Computed values

According to PBEsol, RuFe2ZnC (ruthenium iron zinc carbide) (P4/mmm) (external pressure of 5 GPa) has a change in volume of -2.075 %.
At the r2SCAN level, SrMg2Ir4Si4 (strontium magnesium iridium silicide) (I-42m) (external pressure of 7.5 GPa) shows a change in volume of -4.470 %.
According to HSE06+D3, In7GaSe5S3 (P3m1) (at 3 GPa) has a change in volume of -9.091 %.
According to PBEsol, Fe4CoAl2 (R-3m) (at 2 GPa) has a change in volume of -1.092 %.